Computed values

| Formula | Space group | System | Method | Remark | Result |
|---|---|---|---|---|---|
| monoclinic AgCuIn2S2Te2 | C2 | - | HSE06 | - | atomic volume 27.4 Å³ per atom |
| tetragonal CaFeMnP2 | I-4m2 | - | HSE06 | - | lowest optical-branch frequency at the BZ center (negative for an imaginary mode) 186.7 cm-1 |
| Mg2Mn2Ti | I4/mmm | - | mBEEF | doubtful | DOS within ~0.2 eV of EF 0.600 states/eV per atom; spin polarisation of the electronic states near the Fermi level -20.79 %; largest local magnetic moment (spin contribution) 3.646 Bohr magnetons |
| cubic MgTiPtIr | F-43m | - | SOGGA11 | doubtful: the cell is unstable against strain in DFT | elastic stiffness constant C11 100.5 GPa; elastic stiffness constant C12 216.4 GPa; elastic stiffness constant C44 92.68 GPa |
| cubic Na3AgBr3I | Pm-3m | - | SG4 | - | VRH Poisson's ratio 0.302; longitudinal wave velocity of the polycrystalline aggregate 3.045 km s⁻¹; transverse acoustic velocity vT in polycrystalline form 1.623 km s⁻¹; Debye temperature derived from elastic moduli 180.6 K |
| tetragonal LiZnPO4 | I-4 | - | MS-PBEl | - | enthalpy of formation -2.11 eV atom⁻¹ |
| BeZn3Se2Te2 | Pmm2 | - | PBEsol | - | enthalpy of formation -0.51 eV atom⁻¹ |
| HfZr2S2Se2Te2 | Cm | - | HSE06+D3(BJ) | - | calculated energy gap 0.00 eV |
| monoclinic Ba2SnPbO6 | C2/m | - | r2SCAN | - | calculated energy gap 0.65 eV |
| tetragonal Mg4Bi2O | I4/mmm | - | TPSS | - | atomic volume 20.8 Å³ per atom |
| NaAg2ScCl6 | R-3 | - | r2SCAN | - | highest Γ-point phonon frequency of the simulation cell 284.5 cm-1; enthalpy of mixing ΔH_mix from the R-3 end members Na3ScCl6 and Ag3ScCl6 -3.187 meV per atom |
| monoclinic HfTaZrSi6 | P2 | on the lattice of HfTaVSi6 | HSE06 | - | DOS within ~0.2 eV of EF 0.200 states/eV per atom |
| CaMnSi2O6 | R-3 | -3% uniaxial strain along [11-20] | PBEsol+U | - | largest local magnetic moment (spin contribution) 4.638 Bohr magnetons |
| monoclinic CdIn2SiAsP3 | Cm | - | optB88-vdW | doubtful: it includes the strain energy of another functional's geometry | enthalpy of formation -0.19 eV atom⁻¹ |
| Hf4BN3 | Pm-3m | - | LDA | - | DOS within ~0.2 eV of EF 0.276 states/eV per atom |
| monoclinic KRbAuBr3I | Pm | - | PBEsol | - | enthalpy of formation -1.15 eV atom⁻¹ |